Calculated properties

| Compound | Symmetry | Method | Result |
|---|---|---|---|
| CsCuCl2 | R-3m | r²SCAN+rVV10 | hole mass (in the ab plane) 26 m_e; hole mass (along c) 6.8 m_e |
| Ac(SO4)F | C2/m | DFT (r2SCAN) | electron density of states mass 0.52 m_e; effective density of conduction states at 300 K 9.4e+18 per cm³; distance to the next conduction band 0.79 eV; hole mass 9.1 m_e; hole density of states mass 9.5 m_e; effective density of valence states at 300 K 7.4e+20 per cm³ |
| Ba₂Zn₄InAl₃ | P4̄m2 | DFT (r2SCAN) | wavelength (dip in reflectance) 710 nm; reflectance (dip in reflectance) 52 % |
| Ba₂PtIn | Amm2 | DFT (r2SCAN) | volume 35.3 Å³ per atom |
| Y₅MgAl₄ | P4/mmm | DFT (r2SCAN) | reflectance (450 nm) 58 %; reflectance (550 nm) 60 %; reflectance (633 nm) 61 %; reflectance (650 nm) 61 % |
| Ca2Cu3O5 | Immm | hybrid DFT (HSE06) | calculated least direct gap 3.06 eV |
| AlB2-type ZrB₂ | - | DFT (r2SCAN) | colour CIELAB (L*) 78; colour CIELAB (a*) -1; colour CIELAB (b*) 3; colour CIELAB (C*) 3 |
| GdLuCu₂O₂S₂ | P4mm | hybrid DFT (HSE06) | calculated least direct gap 2.56 eV |